Calculated properties

LAK gives Y2Ni2Ga (Immm) (r2SCAN-optimized geometry with lattice parameters a < b < c) a G/A (ballistic) across (001) of 0.499 ×10¹⁵ S/m², a G/A (ballistic) across (100) of 0.594 ×10¹⁵ S/m², a G/A (ballistic) across (010) of 0.322 ×10¹⁵ S/m², a G/A (ballistic) across (110) of 0.535 ×10¹⁵ S/m², a G/A (ballistic) across (101) of 0.613 ×10¹⁵ S/m² and a G/A (ballistic) across (011) of 0.382 ×10¹⁵ S/m². DFT-HSE06 gives maslovite (BiPtTe) (at the r2SCAN equilibrium geometry) (remark: without dispersion, so weakly bound layers or chains may lie too far apart) a G/A (ballistic) across (001) of 0.395 ×10¹⁵ S/m², a G/A (ballistic) across (110) of 0.367 ×10¹⁵ S/m² and a G/A (ballistic) across (111) of 0.370 ×10¹⁵ S/m². DFT-r2SCAN predicts that Cu3SbS4 (Pmn21) (r2SCAN structure, axes c < b < a) (remark: its Fermi surface is small, so slight doping could change this greatly; it has a gap, or nearly one, in some functional, so may be no metal) has a G/A (ballistic) across (001) of 0.00432 ×10¹⁵ S/m², a G/A (ballistic) across (100) of 0.00624 ×10¹⁵ S/m², a G/A (ballistic) across (010) of 0.00478 ×10¹⁵ S/m², a G/A (ballistic) across (110) of 0.00546 ×10¹⁵ S/m², a G/A (ballistic) across (101) of 0.00507 ×10¹⁵ S/m² and a G/A (ballistic) across (011) of 0.00450 ×10¹⁵ S/m². DFT-PBEsol gives Sr3Au2 (R-3) (at the r2SCAN equilibrium geometry) a G/A (ballistic) across (0001) of 0.256 ×10¹⁵ S/m², a G/A (ballistic) across (10-10) of 0.189 ×10¹⁵ S/m², a G/A (ballistic) across (11-20) of 0.192 ×10¹⁵ S/m² and a G/A (ballistic) across (10-11) of 0.202 ×10¹⁵ S/m². LAK gives Li2PtGa (F-43m) (at the r2SCAN equilibrium geometry) a G/A (ballistic) across (001) of 0.905 ×10¹⁵ S/m², a G/A (ballistic) across (110) of 0.859 ×10¹⁵ S/m² and a G/A (ballistic) across (111) of 0.853 ×10¹⁵ S/m². r2SCAN with spin–orbit coupling gives Li5Tl2 (R-3m) (at the r2SCAN equilibrium geometry) a G/A (ballistic) across (0001) of 0.479 ×10¹⁵ S/m², a G/A (ballistic) across (10-10) of 0.554 ×10¹⁵ S/m², a G/A (ballistic) across (11-20) of 0.544 ×10¹⁵ S/m² and a G/A (ballistic) across (10-11) of 0.554 ×10¹⁵ S/m². r2SCAN (VASP) predicts that alpha-MoSi2 (I4/mmm) (remark: not checked against measurements) has a G/A (ballistic) across (001) of 0.119 ×10¹⁵ S/m², a G/A (ballistic) across (100) of 0.108 ×10¹⁵ S/m², a G/A (ballistic) across (110) of 0.112 ×10¹⁵ S/m², a G/A (ballistic) across (101) of 0.125 ×10¹⁵ S/m², a G/A (ballistic) across (111) of 0.120 ×10¹⁵ S/m² and a ballistic conductance per area, mean over all planes of 0.126 ×10¹⁵ S/m². r2SCAN with spin–orbit coupling gives YNi3Ga2 (P6/mmm) (at the r2SCAN equilibrium geometry) a G/A (ballistic) across (0001) of 0.836 ×10¹⁵ S/m², a G/A (ballistic) across (10-10) of 0.255 ×10¹⁵ S/m², a G/A (ballistic) across (11-20) of 0.251 ×10¹⁵ S/m² and a G/A (ballistic) across (10-11) of 0.756 ×10¹⁵ S/m². r2SCAN with spin–orbit coupling predicts that L10 PdZn (P4/mmm) (remark: not checked against measurements) has a G/A (ballistic) across (001) of 0.919 ×10¹⁵ S/m², a G/A (ballistic) across (100) of 0.623 ×10¹⁵ S/m², a G/A (ballistic) across (110) of 0.534 ×10¹⁵ S/m², a G/A (ballistic) across (101) of 0.698 ×10¹⁵ S/m², a G/A (ballistic) across (111) of 0.661 ×10¹⁵ S/m² and a ballistic conductance per area, mean over all planes of 0.684 ×10¹⁵ S/m². DFT-HSE06 predicts that La2Ni3 (Cmce) (at the r2SCAN equilibrium geometry, lattice constants ordered a < c < b) has a G/A (ballistic) across (111) of 0.390 ×10¹⁵ S/m². DFT-PBEsol gives Li2Ga (Cmcm) (r²SCAN geometry, c < a < b setting) a G/A (ballistic) across (001) of 0.576 ×10¹⁵ S/m², a G/A (ballistic) across (100) of 0.468 ×10¹⁵ S/m², a G/A (ballistic) across (010) of 0.370 ×10¹⁵ S/m², a G/A (ballistic) across (110) of 0.464 ×10¹⁵ S/m², a G/A (ballistic) across (101) of 0.513 ×10¹⁵ S/m² and a G/A (ballistic) across (011) of 0.581 ×10¹⁵ S/m². DFT-HSE06 predicts that Nb5Se4 (I4/m) (r2SCAN structure) has a G/A (ballistic) across (001) of 0.420 ×10¹⁵ S/m², a G/A (ballistic) across (100) of 0.269 ×10¹⁵ S/m², a G/A (ballistic) across (110) of 0.264 ×10¹⁵ S/m², a G/A (ballistic) across (101) of 0.411 ×10¹⁵ S/m² and a G/A (ballistic) across (111) of 0.399 ×10¹⁵ S/m². DFT-PBEsol predicts that Pt5TlSi (P4/mmm) (at the r2SCAN equilibrium geometry) has a G/A (ballistic) across (001) of 0.453 ×10¹⁵ S/m², a G/A (ballistic) across (100) of 0.557 ×10¹⁵ S/m², a G/A (ballistic) across (110) of 0.555 ×10¹⁵ S/m², a G/A (ballistic) across (101) of 0.546 ×10¹⁵ S/m² and a G/A (ballistic) across (111) of 0.557 ×10¹⁵ S/m². r2SCAN with spin–orbit coupling predicts that NP-LaPtSn (r2SCAN-optimized geometry with lattice parameters b < a < c) has a G/A (ballistic) across (111) of 0.393 ×10¹⁵ S/m². DFT-HSE06 gives Hf2Pd2In (P4/mbm) (r2SCAN structure) a G/A (ballistic) across (001) of 0.706 ×10¹⁵ S/m², a G/A (ballistic) across (100) of 0.275 ×10¹⁵ S/m², a G/A (ballistic) across (110) of 0.254 ×10¹⁵ S/m², a G/A (ballistic) across (101) of 0.654 ×10¹⁵ S/m² and a G/A (ballistic) across (111) of 0.617 ×10¹⁵ S/m². TASK predicts that anti-rutile Ti2N (remark: not checked against measurements) has a G/A (ballistic) across (001) of 0.820 ×10¹⁵ S/m², a G/A (ballistic) across (100) of 0.424 ×10¹⁵ S/m², a G/A (ballistic) across (110) of 0.419 ×10¹⁵ S/m², a G/A (ballistic) across (101) of 0.742 ×10¹⁵ S/m², a G/A (ballistic) across (111) of 0.692 ×10¹⁵ S/m² and a ballistic conductance per area, mean over all planes of 0.582 ×10¹⁵ S/m².